PBE0-D3(BJ) run on gaseous [Pb(NH2)2]2 finished: shortest centre–ligand Pb–N bond length = 2.174 Å, longest lead-nitrogen distance from centre to ligand = 2.347 Å, partial charge on the central Pb from IAO population analysis = 0.72 e, QTAIM atomic charge q(Pb) at the central atom = 1.05 e, M···M distance (M = central atom) = 3.641 Å